Calculated properties

r²SCAN run on niobium-doped WS2 with a dopant concentration of 10^20.32 cm⁻³, annealed at 600 °C after growth at 1050 °C, an anion share of 0.6 and a hydrogen partial pressure of 10^−3.5 bar (remark: hydrogen from H2 or its compound with the anion, whichever gives it the lower chemical potential; an upper limit) finished: log10 of the number of compensating elementary charges per cm³ = 12
r2SCAN meta-GGA run on Zr3Pd5 (space group P4/nmm), interstitial H finished: H binding energy (one added atom) = 1.04 eV, volume occupied by a single inserted H atom = 2.4 Å3, change in total magnetic moment of the cell on adding one H atom = 0.00 μ_B